Calculated properties

DFT (r2SCAN) gives CaNiGa3Ge [I4mm] a reflectance (450 nm) of 61 %, a reflectance (550 nm) of 65 %, a reflectance (633 nm) of 60 % and a reflectance (650 nm) of 59 %.
DFT (r2SCAN) predicts that O4RhSb [No. 65] has a reflectance (450 nm) of 22 %, a reflectance (550 nm) of 22 %, a reflectance (633 nm) of 22 % and a reflectance (650 nm) of 22 %.
DFT (r2SCAN) predicts that Ga5RhTi [No. 123] has a reflectance (450 nm) of 48 %, a reflectance (550 nm) of 53 %, a reflectance (633 nm) of 50 % and a reflectance (650 nm) of 49 %.
DFT (r2SCAN) gives ordered Hf0.5Zr1.5Au [No. 99] a reflectance (450 nm) of 57 %, a reflectance (550 nm) of 54 %, a reflectance (633 nm) of 57 % and a reflectance (650 nm) of 56 %.
DFT (r2SCAN) predicts that GaPd12Y3 [No. 123] has a reflectance (450 nm) of 56 %, a reflectance (550 nm) of 52 %, a reflectance (633 nm) of 50 % and a reflectance (650 nm) of 49 %.
DFT (r2SCAN) gives ScCuGa5 [P4/mmm] a reflectance (450 nm) of 67 %, a reflectance (550 nm) of 66 %, a reflectance (633 nm) of 66 % and a reflectance (650 nm) of 65 %.
DFT (r2SCAN) predicts that GaMg2Rh2Sc5 [No. 127] has a reflectance (450 nm) of 46 %, a reflectance (550 nm) of 50 %, a reflectance (633 nm) of 53 % and a reflectance (650 nm) of 54 %.
DFT (r2SCAN) gives Y5Au4In [P4/mmm] a reflectance (450 nm) of 41 %, a reflectance (550 nm) of 45 %, a reflectance (633 nm) of 50 % and a reflectance (650 nm) of 51 %.
DFT (r2SCAN) predicts that SrMgRh [Pnma] has a reflectance (450 nm) of 55 %, a reflectance (550 nm) of 53 %, a reflectance (633 nm) of 54 % and a reflectance (650 nm) of 54 %.
DFT (r2SCAN) gives Mg5In2Si2 [Cmce] a reflectance (450 nm) of 68 %, a reflectance (550 nm) of 62 %, a reflectance (633 nm) of 66 % and a reflectance (650 nm) of 68 %.
DFT (r2SCAN) gives ordered CuSn0.5Ge0.5As2 [No. 82] a reflectance (450 nm) of 33 %, a reflectance (550 nm) of 30 %, a reflectance (633 nm) of 30 % and a reflectance (650 nm) of 31 %.
DFT (r2SCAN) gives Ga3Mg3Pd2Ru [No. 189] a reflectance (450 nm) of 55 %, a reflectance (550 nm) of 57 %, a reflectance (633 nm) of 61 % and a reflectance (650 nm) of 62 %.